Computed values

SiO2 (amorphous, Si-CH3 surface density 4.1/nm²), reaction MoOCl4 → MoOCl4* (with its Mo=O added across a bond of the surface's Si, which opens), 1.45 nm² cell, gas at 10 Pa / transition-state theory on optB88-vdW//r2SCAN+rVV10 (remark: r2SCAN+rVV10 missed its lab check on sticking probabilities; an unconfirmed saddle; may include the release of crowding strain; one patch of a glass that a learned potential made; the product can fall back, so it assumes a further step that takes 1 s; the slab may have a lower form; with estimated vibrations) / log10 of the net rate per site in s⁻¹, ignoring competing reactions (150 °C) -15.3 / log10 of the net rate per site in s⁻¹, ignoring competing reactions (250 °C) -14.9 / log10 of the net rate per site in s⁻¹, ignoring competing reactions (350 °C) -14.7 / log10 of the net rate per site in s⁻¹, ignoring competing reactions (450 °C) -14.4